Calculated properties

Compound, System, Functional, Remark, Result
substitutional W_Hf defect at the (010) 180° domain wall of Pca2_1 HfO₂, "tetragonal mode in antiphase across the wall, in-register polar layers (Pbca-like), +2 charge state, defect position (0, 0, 0) in nonpolar parent cell units, one defect every 106 Å² of wall, wall motion via oxygen crossing the cation layer", LDA on r2SCAN+rVV10 geometries, not checked against measurements, activation energy for motion of an equal area of pristine domain wall 1.542 eV
amorphous In-Ga-Zn oxide (In:Ga:Zn = 1:3:2), "O atom (bonded to 4 Zn; 2.37 Å from the defect) at an O vacancy holding one H (charge -1; as H on metal; the missing O was bonded to 1 In, 1 Ga and 2 Zn; nearest metals Zn at 1.4 Å, Ga at 1.6 Å, Zn at 2.3 Å, In at 2.4 Å and Ga at 3.4 Å)", r²SCAN, "not checked against measurements; a learned potential made the glass; it may ionize in a larger cell; metals trap two of the electrons, and in HSE06 such forms are almost never as stable as charge +1; without the cell's charged background, about 0.2 eV higher per unit of positive charge; with the core hole its sign may differ", "ΔE_B(O 1s, initial state) with respect to the pristine-film O average -0.36 eV; initial-state O 1s core-level binding energy shift relative to the same atom in the defect-free structure 0.30 eV"
silicon (Si), "tantalum at an interstitial site (Taᵢ), charge +2, spin 3/2, about Td symmetry, nucleus: Si with 4 Si at 2.34 to 2.44 Å and 1 Ta at 2.49 Å, 2.49 Å from the atom with the most spin, mean of 4 alike", DD-PBE0 on HSE06 geometries, sensitive to the k-mesh; the isotropic part lacks core polarization, isotropic HFCC of ²⁹Si 3.67 MHz; ²⁹Si anisotropic hyperfine parameter b (with A∥ = a + 2b) 0.13 MHz
the gas-phase dissociation TiF(OH) → Ti(OH) + F, -, r2SCAN-D4//ωB97X-D3(BJ), not checked against measurements; a ground state's spin is unsure, dissociation energy at 0 K 6.60 eV